tetragonal CaSr2BN3(100) [P4/mmm], a half layer of Sr2N termination above CaBN2
functional: DFT-r2SCAN
remark: The ionisation energy lies outside the usual range, so it may be wrong
empty surface state depth below E_C: 0.95 eV
half the trace of the surface stress tensor (tensile positive): 0.4 N/m

monoclinic SrNi2(PO4)2·2H2O(001) [C2/m], a half layer of Ni termination above OH
functional: r2SCAN+U
empty surface state depth below E_C: 0.79 eV
half the trace of the surface stress tensor (tensile positive): -0.2 N/m

CuAlTeS [Cc], (010) surface, ending in Al over TeS
functional: DFT-r2SCAN
empty surface state depth below E_C: 0.43 eV
half the trace of the surface stress tensor (tensile positive): 0.4 N/m

Ca2TaN3 [Cmc21], (100) surface, ending in Ca over N
functional: DFT-r2SCAN
empty surface state depth below E_C: 1.14 eV
half the trace of the surface stress tensor (tensile positive): 1.5 N/m

orthorhombic ZnCaO2(101) [Pnma], Zn termination above O
functional: DFT-r2SCAN
empty surface state depth below E_C: 0.23 eV
half the trace of the surface stress tensor (tensile positive): -0.4 N/m

monoclinic VZnP2O7(110) [P21/c], O termination above O and ZnVO5
functional: r2SCAN+U
empty surface state depth below E_C: 0.49 eV
half the trace of the surface stress tensor (tensile positive): 2.3 N/m

Bi3Mn2Sb3O14 [R-3m], (01-12) surface, ending in half a plane of Bi2Sb2 over O
functional: r2SCAN+U
empty surface state depth below E_C: 1.12 eV
half the trace of the surface stress tensor (tensile positive): 1.9 N/m

orthorhombic FeBaN2(130) [Cmce], Ba termination above N, Fe, N and Ba
functional: DFT-r2SCAN
remark: The ionisation energy lies outside the usual range, so it may be wrong
empty surface state depth below E_C: 0.21 eV
half the trace of the surface stress tensor (tensile positive): 0.5 N/m